As measured, bulk ZnSnSb2 (chalcopyrite, I-42d) has a band gap of 0.4 eV (298 K). We ran hybrid DFT (HSE06) on a (110) slab of tetragonal zinc tin antimonide (ZnSnSb2) [#122] (6.7 Å thick film) and found that its calculated minimum vertical band gap is 0.746 eV.
When a two-dimensional (2D) nanosheet of monoclinic SnGeSSe3 [#8] (4 layers thick) is calculated with HSE06@PBE (remark: doubtful), the E_vac − E_VBM is 6.46 eV.
When triclinic In2Al2P3As [#1] (at a (001) biaxial strain of +0.5%, indices referred to the ordered structure's axes) is calculated with HSE06@PBE, the calculated maximum gap around the Fermi energy is 2.261 eV and the calculated E_LUMO − E_HOMO is 2.261 eV.
We ran DFT (PBE) on Cd_In (site 2 of 2) in orthorhombic In3AlSb3As [#47] (16.7% Cd-doped) and found that its cell length a is 4.049 Å, its unit-cell parameter b is 5.899 Å, its unit-cell parameter c is 8.837 Å, its mean dopant–neighbour distance over the 6 closest atoms is 3.065 Å and its atomic volume change ΔΩ/Ω_0 is -0.510 %.
When tetragonal TiBrCl [#129] is calculated with DFT (PBE), the cell volume per atom is 22.6 Å3/atom.
We ran PET-OMat-S (machine-learned potential) on orthorhombic TaNb2CN2 [#44] and found that its bulk modulus is 291 GPa.
When rhombohedral WSiC2 [#160] is calculated with DFT (r2SCAN), the near-Fermi-level density of states (DOS, window half-width ≈ 0.4 eV) is 0.387 states/eV per atom.
When a sheet of PdTa2S3Se3 is calculated with DFT (PBEsol), the near-Fermi-level density of states (DOS, window half-width ≈ 0.4 eV) is 0.159 states/eV per atom.
When Zn_In (site 1 of 4) in triclinic In2GaAlAs2P2 [#1] (1-in-8 replacement) is calculated with DFT (PBEsol), the cell length a is 4.022 Å, the unit-cell parameter b is 7.056 Å, the unit-cell parameter c is 14.09 Å, the mean dopant–neighbour distance over the 4 closest atoms is 2.392 Å and the atomic volume change ΔΩ/Ω_0 is -1.807 %.
When a (100) slab of orthorhombic MgZn [#59] (7.8 Å thick film) is calculated with DFT (PBE), the electron work function is 3.50 eV.
We ran DFT (PBEsol) on a neutral O interstitial in W2B [I4/mcm] (under -2% of biaxial strain in the (001) plane, 24-atom cell) and found that its near-Fermi-level density of states (DOS, window half-width ≈ 0.4 eV) is 0.506 states/eV per atom.
We ran AM05 on rhombohedral SnGe3Si4C8 [#160] and found that its conduction-band effective mass is 0.33 mₑ.
We ran DFT (PBE) on SnSi2C3 [Imm2] and found that its cell volume per atom is 12.2 Å3/atom.
When a (100) slab of monoclinic Nb2CO2Se [#4] (5.4 Å thick film) is calculated with DFT (PBEsol), the EA is 4.24 eV.
In the lab, CaB6 (Pm-3m) shows a work function of 2.86 eV (thermionic emitter). When a (110) slab of cubic calcium hexaboride (CaB6) [#221] (14.6 Å thick film) is calculated with LAK, the electron work function is 5.17 eV.
When Ga_i^0 in rhombohedral InGa2AlSe6 [#146] (30 atoms per supercell) is calculated with PBE+D3, the near-Fermi-level density of states (DOS, window half-width ≈ 0.4 eV) is 0.131 states/eV per atom.